## BiRu<sub>2</sub>O<sub>6</sub> (#162), +3% (0001) biaxial strain
SevenNet-0 (machine-learned potential) results
volume: 13.0 Å³ per atom

## MoRuCoSi3 (Pmm2)
r²SCAN results
lattice constant a: 3.853 Å
lattice constant b: 3.957 Å
lattice constant c: 5.717 Å
density: 6.481 g/cm³
mean distance to the nearest neighbour: 2.380 Å